Calculated properties

According to DFT-r2SCAN, interstitial F at the coincidence interface of RuAl(110) with Ti-terminated TiN(111) (one solute atom per 1.64 nm², matched at 13:21 surface cells, rotated by 11.3°, TiN strained by 1.7% and -1.2%) (remark: not checked against measurements; an idealized interface, with no sites tried inside the TiN) has a segregation energy from an interstitial site in bulk RuAl (negative if bound) (most stable site) of -3.05 eV. According to DFT-PBEsol, interstitial O at the Σ7 (321)[-111] symmetric tilt grain boundary in CsCl-type RuAl (one solute atom per 1.00 nm²) (remark: not checked against measurements) has a segregation energy from an interstitial site in bulk RuAl (negative if bound) (most stable site) of -1.02 eV. According to DFT-r2SCAN, H_i at the RuAl(110)/Ti(0001) CSL interface (most stable interstitial site, one solute atom per 1.26 nm², matched at 10:18 surface cells, rotated by 5.3°, Ti strained by -2.2% and -4.2%) (remark: not checked against measurements; an idealized interface, with no sites tried inside the Ti) has a segregation energy from an interstitial site in bulk RuAl (negative if bound) of -0.84 eV. According to DFT-r2SCAN, interstitial B at the metastable form of the coincidence interface of RuAl(110) with O-terminated α-quartz SiO2(0001) (one solute atom per 1.26 nm², matched at 10:6 surface cells, rotated by 0°, SiO2 strained by 1.1% and -1%) (remark: not checked against measurements; an idealized interface, with no sites tried inside the SiO2; the partner has distorted; the clean interface may be only metastable; may not be fully relaxed; the host has moments that may be an artifact; the interface was relaxed in a higher electronic state) has a segregation energy from an interstitial site in bulk RuAl (negative if bound) (most stable site) of -1.59 eV.